{"formula": "antifluorite rubidium sulfide", "xc": "DFT (PBEsol)", "Hill-averaged shear modulus GH [GPa]": 8.02, "polycrystalline Young's modulus (Hill) [GPa]": 20.89, "elastic stiffness constant C11 [GPa]": 31.30, "elastic stiffness constant C12 [GPa]": 10.79, "elastic stiffness constant C44 [GPa]": 6.80}
{"formula": "hexagonal nickel monoaluminide", "sg": "P6̄m2, No. 187", "case": "on the lattice of TiAl", "xc": "DFT (PBEsol)", "directionally averaged resistivity–mean free path product [10⁻¹⁶ Ω m²]": 11.42, "product of resistivity and electron mean free path in the ab plane [10⁻¹⁶ Ω m²]": 13.95, "ρλ product along [001] [10⁻¹⁶ Ω m²]": 8.373}
{"formula": "KScTe2", "sg": "R-3m", "xc": "DFT (PBEsol)", "directional harmonic mean hole mass ⟨1/mh*⟩⁻¹ [m_e]": 0.263, "Hill-averaged shear modulus GH [GPa]": 19.88, "polycrystalline Young's modulus (Hill) [GPa]": 49.68, "elastic stiffness constant C11 [GPa]": 62.57, "elastic stiffness constant C12 [GPa]": 17.57}
{"formula": "rhombohedral CdPtF₆", "sg": "R3̄, No. 148", "xc": "DFT (PBEsol)", "Hill-averaged shear modulus GH [GPa]": 15.33, "polycrystalline Young's modulus (Hill) [GPa]": 39.21, "elastic stiffness constant C11 [GPa]": 43.17, "elastic stiffness constant C12 [GPa]": 11.85, "elastic stiffness constant C13 [GPa]": 28.78}